Computed values

compound, symmetry, system, method, result
GaAlSb2, I-42d, -, HSE06, theoretical least direct gap 1.57 eV
Li2In3Ge3, P-3m1, -, PBEsol, net magnetic moment 0.00 μB per atom
NaCa2Ga2N2H, I4/mmm, spin-orbit: if heavy, "phonons alone in r2SCAN, at 300 K", "phonon-limited resistivity at 300 K in r2SCAN, with any correction for spin-orbit coupling 17.40 μΩ cm; mean free path of electrons at 300 K in r2SCAN, with any correction for spin-orbit coupling 19.2 nm"
TiPtSi, F-43m, -, r2SCAN, bulk modulus 180 GPa
1T-silicon ditelluride, -, -, r2SCAN+D4, shear modulus 11 GPa; Young's modulus 30 GPa
Au6Sn7Si3P12, C2, -, strained cells' stresses (r2SCAN+rVV10), "longitudinal modulus, as AMSET was given it 130 GPa"
Sc2Tc3Ru (20-21) surface, P6_3/mmc, -, r2SCAN, surface energy 2.45 J/m²
Ca4MgIr, F-43m, -, "r2SCAN, from the optical spectrum", plasma energy of the free electrons 2.09 eV